Calculated properties

monoclinic In2SiGeO7 (P2_1, no. 4) was studied in DFT (PBEsol), where its shear modulus (Hill average) equals 54.52 GPa, its Young's modulus (Hill average) equals 144.2 GPa, its highest zone-centre vibration of the computed cell equals 1108 cm⁻¹, its Poisson's ratio (Hill average) equals 0.322, its longitudinal speed of sound in a polycrystal equals 6.212 km/s and its transverse speed of sound in a polycrystal equals 3.181 km/s.
rhombohedral SnKAs (R3m, no. 160) was studied in DFT-LDA, where its energy of formation equals -0.41 eV per atom.
tetragonal In2PdNi (P4/mmm, no. 123) was studied in DFT (PBEsol), where its density of states within about 0.4 eV of the Fermi level equals 0.426 states/eV per atom, its highest zone-centre vibration of the computed cell equals 207.9 cm⁻¹ and its energy of mixing from PdIn and NiIn in the Pm-3m structure equals 27.59 meV/atom.
Within vdW-DF3-opt1, cubic WSnCu6Se8 (F-43m, no. 216) is found to have a volume of 22.1 Å³ per atom.